DFT (r2SCAN) gives Ag2 Fe1 Ge1 Se4 [Pmn2_1] an avg. on-site spring constant k of Ag of 48 N/m, an avg. on-site spring constant k of Fe of 112 N/m, an avg. on-site spring constant k of Ge of 184 N/m and an avg. on-site spring constant k of Se of 117 N/m. DFT (r2SCAN) gives Ca1 P1 [P-62m] an avg. on-site spring constant k of Ca of 88 N/m and an avg. on-site spring constant k of P of 118 N/m. DFT (r2SCAN) predicts that NaAg3O2 [Ibam] has an avg. on-site spring constant k of Na of 73 N/m, an avg. on-site spring constant k of Ag of 126 N/m and an avg. on-site spring constant k of O of 162 N/m. r2SCAN+rVV10 predicts that Ga1 Rb1 S2 [C2/c] has an avg. on-site spring constant k of Rb of 32 N/m, an avg. on-site spring constant k of Ga of 190 N/m and an avg. on-site spring constant k of S of 131 N/m. r2SCAN+U gives CaFe2O4 [Pnma] an avg. on-site spring constant k of Ca of 151 N/m, an avg. on-site spring constant k of Fe of 232 N/m and an avg. on-site spring constant k of O of 178 N/m. r2SCAN+rVV10 predicts that In1 S1 Sb1 [Cm] has an avg. on-site spring constant k of In of 124 N/m, an avg. on-site spring constant k of Sb of 134 N/m and an avg. on-site spring constant k of S of 101 N/m. DFT (r2SCAN) predicts that ullmannite-type IrSbSe [P213] has an avg. on-site spring constant k of Ir of 269 N/m, an avg. on-site spring constant k of Sb of 234 N/m and an avg. on-site spring constant k of Se of 186 N/m. r2SCAN+rVV10 predicts that C4H12O14P2Zn [P-1] has an avg. on-site spring constant k of Zn of 148 N/m, an avg. on-site spring constant k of H of 229 N/m, an avg. on-site spring constant k of C of 870 N/m, an avg. on-site spring constant k of P of 1060 N/m and an avg. on-site spring constant k of O of 462 N/m. DFT (r2SCAN) predicts that Ag1 O6 Rh1 Te1 [P-31c] has an avg. on-site spring constant k of Ag of 100 N/m, an avg. on-site spring constant k of Rh of 530 N/m, an avg. on-site spring constant k of Te of 520 N/m and an avg. on-site spring constant k of O of 203 N/m. DFT (r2SCAN) predicts that Sr3Ga3TaSi2O14 [P321] has an avg. on-site spring constant k of Sr of 109 N/m, an avg. on-site spring constant k of Ga of 368 N/m, an avg. on-site spring constant k of Ta of 505 N/m, an avg. on-site spring constant k of Si of 739 N/m and an avg. on-site spring constant k of O of 272 N/m. DFT (r2SCAN) predicts that Ba1 Pd1 Si3 [I4mm] has an avg. on-site spring constant k of Ba of 106 N/m, an avg. on-site spring constant k of Pd of 125 N/m and an avg. on-site spring constant k of Si of 93 N/m. DFT (r2SCAN) predicts that F1 K3 O4 Se1 [I4/mcm] has an avg. on-site spring constant k of K of 40 N/m, an avg. on-site spring constant k of Se of 977 N/m, an avg. on-site spring constant k of O of 252 N/m and an avg. on-site spring constant k of F of 37 N/m.